silicon segregated at the Cu(001)∥TiN(001) coincidence interface (most stable site, solute coverage 1 atom per 0.83 nm², 13:9 coincidence cell, 33.7° rotation, TiN strained 1.5% and 1.5%) was studied in DFT (r2SCAN) (remark: an idealized interface, with no sites tried inside the TiN), where its nearest Cu neighbour distance from the Si solute equals 2.28 Å, its nearest Ti neighbour distance from the Si solute equals 2.72 Å, its Si solute charge from Bader analysis equals -0.08 e and its Voronoi volume of the Si solute equals 11.4 Å3.